First-principles data

Formula & Symmetry & Functional & Result \\
\hline
Li$_3$S$_2$Se$_2$V & Cmm2, No. 35 & r²SCAN+rVV10 & n(V 3d) per atom summed over filled states 3.8; mean energy of the filled vanadium 3d states measured from the valence band edge -2.06 eV; n(Se 4p) per atom summed over filled states 4.7; mean energy of the filled selenium 4p states measured from the valence band edge -1.33 eV; n(S 3p) per atom summed over filled states 4.8; mean energy of the filled sulfur 3p states measured from the valence band edge -1.87 eV \\
Rb2Cu(CO3)2 & C2/m & r²SCAN+U & avg. Bader charge (Rb) 0.89 e; avg. Bader charge (Cu) 1.21 e; avg. Bader charge (C) 2.34 e; avg. Bader charge (O) -1.28 e \\